DFT results

SOGGA run on LaAu2Zn3 (space group P6/mmm) finished: density of states within about 0.2 eV of the Fermi energy = 0.530 states/eV per atom
r²SCAN run on CaMgZnAl intermetallic (space group F-43m), under 1.5 GPa finished: density of states within about 0.2 eV of the Fermi energy = 0.272 states/eV per atom, average band velocity magnitude at E_F = 10.08 10⁵ m/s
HSE06 run on Ag2Ni2AsP (space group P4mm), with the lattice vectors of Rh2Ni2AsP finished: density of states within about 0.2 eV of the Fermi energy = 0.442 states/eV per atom
optB88-vdW run on La4Ag3Zn intermetallic (space group P4/mmm) finished: density of states within about 0.2 eV of the Fermi energy = 1.071 states/eV per atom
MS-PBEl run on TaNb intermetallic (space group Cmme), with the lattice vectors of TaW finished: density of states within about 0.2 eV of the Fermi energy = 1.322 states/eV per atom, average band velocity magnitude at E_F = 4.797 10⁵ m/s
r2SCAN+rVV10 run on VCu3 (space group I4/mmm), on the lattice of VNi3 finished: density of states within about 0.2 eV of the Fermi energy = 0.710 states/eV per atom, average band velocity magnitude at E_F = 2.383 10⁵ m/s, spin polarization P close to the Fermi level = 48.98 %, maximum site-projected spin moment = 1.572 μB
OFR2 run on Hf3Sb2 (space group R-3m) finished: density of states within about 0.2 eV of the Fermi energy = 0.740 states/eV per atom
optB88-vdW run on hafnium titanium telluride HfTiTe6 (space group Pm) finished: density of states within about 0.2 eV of the Fermi energy = 0.338 states/eV per atom
LDA run on molybdenum germanide Mo2Ge (space group P-3m1) finished: density of states within about 0.2 eV of the Fermi energy = 0.729 states/eV per atom, average band velocity magnitude at E_F = 5.699 10⁵ m/s
r2SCAN+rVV10 run on silver cobalt palladium arsenide AgCoPd2As2 (space group P-4m2), with the lattice vectors of RhCoPd2As2 finished: density of states within about 0.2 eV of the Fermi energy = 0.433 states/eV per atom, spin polarization P close to the Fermi level = 24.25 %, maximum site-projected spin moment = 1.435 μB
PBEsol run on HfFeGa5 intermetallic (space group P4/mmm), uniaxial [100] strain of -3.6% finished: density of states within about 0.2 eV of the Fermi energy = 0.342 states/eV per atom, total energy per atom referenced to zero strain = 12.51 meV atom⁻¹, uniaxial stress (tension positive) = -7.087 GPa
PBEsol run on Cr3Si-type V3Pt, biaxially strained by +1.6% in the (001) plane finished: density of states within about 0.2 eV of the Fermi energy = 1.446 states/eV per atom, total energy per atom referenced to zero strain = 9.916 meV atom⁻¹, average in-plane normal stress (+ tensile, − compressive) = 7.116 GPa